Computed values

Task: estimate the r2SCAN+rVV10 result for the (116) surface of Li2CuSn2 (I41/amd).
Answer: specific surface energy 0.9 J m-2

Q: What does r2SCAN give for a (010)-oriented α-La2WO6 surface?
A: The specific surface energy is 0.7 J m-2.

Task: estimate the r2SCAN+rVV10 result for a (103)-oriented ZnInGaTe4 surface (#82).
Answer: specific surface energy 0.5 J m-2

Q: What does r2SCAN give for the (014) surface of Y3Pt4Ge6 (P21/m)?
A: The specific surface energy is 1.1 J m-2.

Task: estimate the r2SCAN+rVV10 result for a (10-17)-oriented In3Se2 surface (#166).
Answer: specific surface energy 0.4 J m-2

Task: estimate the r2SCAN result for a (111)-oriented YCu2Si2 surface (#129).
Answer: specific surface energy 1.4 J m-2

Task: estimate the r2SCAN+rVV10 result for a (107)-oriented Zr2Zn surface (#139).
Answer: specific surface energy 2.0 J m-2

Q: What does r2SCAN give for the (331) surface of frankdicksonite (barium difluoride)?
A: The specific surface energy is 0.5 J m-2.
In the lab, BaF2 (Fm-3m) shows a surface energy of 0.28 J/m² (experimental).

Task: estimate the r2SCAN+rVV10 result for a (102)-oriented beta-BaZn2As2 surface.
Answer: specific surface energy 0.7 J m-2

Q: What does r2SCAN give for the (11-22) surface of SrCaP2 (P-62m) (remark: may be polar)?
A: The specific surface energy is 0.9 J m-2.

Task: estimate the r2SCAN+rVV10 result for the (112) surface of stephanite (Ag5SbS4).
Answer: specific surface energy 0.5 J m-2

Q: What does r2SCAN+rVV10 give for the (01-12) surface of Fe12As5 (R32)?
A: The specific surface energy is 1.4 J m-2.

Q: What does r2SCAN give for a (001)-oriented kesterite Ag2ZnSiSe4 surface (remark: may be polar)?
A: The specific surface energy is 0.5 J m-2.

Q: What does PBEsol give for a (100)-oriented Pd3AgBi surface (#11)?
A: The specific surface energy is 1.1 J m-2.

Q: What does PBEsol give for a (101)-oriented Y2AlGe3 surface (#62)?
A: The specific surface energy is 1.0 J m-2.

Task: estimate the r2SCAN result for the (101) surface of AgPtO2 (P2/m).
Answer: specific surface energy 1.2 J m-2